Calculated properties

According to r2SCAN, an O atom (bonded to 1 In and 2 Ga; 3.28 Å from the defect) at an O vacancy (charge 0; the missing O was bonded to 2 In, 1 Ga and 1 Zn; nearest metals Ga at 1.6 Å, In at 1.9 Å, Zn at 2.0 Å, In at 2.3 Å and In at 3.6 Å) in amorphous InGaZnO₄ quenched at 270 K/ps (remark: not checked against measurements; a learned potential made the glass; with the core hole its sign may differ) has an O 1s binding energy shift in the initial-state approximation, relative to the O mean in the pristine film of -0.08 eV and a defect-induced initial-state shift in the O 1s binding energy of the same atom of -0.17 eV.